## Si at the Σ3 CSL twist boundary on the (110) plane of bcc W, boundary loaded with 1.17 solute atoms per nm²
DFT (PBEsol) results
remark: the same calculation in r2SCAN missed its lab check
segregation energy from its most stable site in bulk W (negative if bound) (most stable site): -0.27 eV